Compound, System, Method, Remark, Result
O vacancy with 2 N in place of 2 O beside it near the interface of monoclinic HfO2(001) on amorphous SiO2, "within monoclinic HfO2, 0.7 Å away from interface no. 1", HSE, one site in one model, "spin-only total magnetic moment of the supercell, charge state +2 0.00 μB"
SiH3CH3 adsorbed on the Ti-precovered Si-terminated C54-TiSi2(111) surface (17.6 Ti/nm²), 1.36 nm² surface supercell, rev-vdW-DF2, the program warned about an electronic state; an adsorbed state may be short-lived; it may split as it lands, change in work function due to adsorption 0.00 eV; highest harmonic vibrational frequency of the adsorbate 3018 cm-1
polar orthorhombic (Pca21) Hf0.5Zr0.5O2 with Gd on 12.5% of the cation sites and compensating vacancies on 3.12% of the O sites, "polar-phase (111) in-plane lattice, ε∥ = 0%, this phase in its lowest-energy epitaxial orientation, single quasirandom Hf14Zr14Gd4O62 supercell", GGA-PBEsol, not checked against measurements, ΔE vs. polar Pca21 film 0.0 meV per formula unit
corundum (aluminum(III) oxide), tantalum at an interstitial site, DD-RSH-CAM, a lower state may be missing; the guest may have taken a host atom's site; an unsure finite-size correction; this method missed its lab check on levels, "spectral width of the emission at T = 300 K (e⁻ capture, initial q = +5) 0.90 eV"